LiNbO3-type ZnSnO3 (space group R3c), interstitial Mg
functional: a hydrogen-like model (on r2SCAN's band mass)
remark: a hydrogen-like estimate
defect's deepest level, from the nearer band edge: 0.05 eV

Ba2SiTe4 (space group P21/m), interstitial H
functional: r2SCAN+rVV10, against HSE06's band edges
defect's deepest level, from the nearer band edge: 0.88 eV
defect's donor level, below the conduction-band bottom: 0.88 eV
defect's acceptor level, above the valence-band top: 0.89 eV
formation energy of interstitial H⁺ at the valence-band top: 0.75 eV

Al1 Ga3 N4 (space group Pm), Na-for-Al substitution
functional: r2SCAN, against HSE06's band edges
defect's deepest level, from the nearer band edge: 1.65 eV

NaNbS2 (space group P63/mmc), P on S's site
functional: a hydrogen-like model (on r2SCAN+rVV10's band mass)
remark: a hydrogen-like estimate
defect's deepest level, from the nearer band edge: 0.07 eV
dopant acceptor level above the valence-band top: 0.07 eV

Ge1 O8 Sn3 (space group Immm), interstitial Ga
functional: r2SCAN, against HSE06's band edges
defect's deepest level, from the nearer band edge: 0.34 eV

2H-silicon carbide, B-for-C substitution
functional: r2SCAN, against HSE06's band edges
defect's deepest level, from the nearer band edge: 0.91 eV
dopant acceptor level above the valence-band top: 0.91 eV

Zr5Ti7O24 (space group Pc), interstitial Mg
functional: r2SCAN, against HSE06's band edges
defect's deepest level, from the nearer band edge: 0.74 eV

Lu1 O9 Ta3 (space group P2_1/m), interstitial Zn
functional: r2SCAN, against HSE06's band edges
defect's deepest level, from the nearer band edge: 0.21 eV